Q: What does ωB97X-D3(BJ) give for gas-phase ligand exchange between ZrF4 and SiH2Cl2 to form ZrHF3 and SiHCl2F?
A: The length of the newly formed Zr–H bond in the first product is 1.85 Å, the MBO of the newly formed Zr–H bond in product 1 is 0.97, the Hirshfeld stockholder charge on the first product's zirconium atom is 0.95 e, the length of the newly formed Si–F bond in the second product is 1.59 Å, the MBO(Si–F) for the new bond in the second product is 1.15 and the Hirshfeld charge at the Si center of the second product is 0.43 e.